1. gas-phase ligand exchange TiH(CH3)Cp2 + SiH4 → TiH2Cp2 + SiH3CH3: PBE0-D3(BJ)//ωB97X-D3(BJ) (remark: not checked against measurements) ΔH‡(298 K) relative to separated reactants on the singlet surface 40.8 kJ/mol